DFT (r2SCAN) gives Ga4Al4NAs7 (space group R3m) (on the lattice of In4Al4NAs7) a calculated band gap of 0.00 eV.
TM gives Al₂GaScN₄ (space group Cmmm, orthorhombic) (-1.5% strain applied along the [100] axis) a strain energy per atom of 2.785 meV atom⁻¹ and a uniaxial normal stress (compression negative) of -6.154 GPa.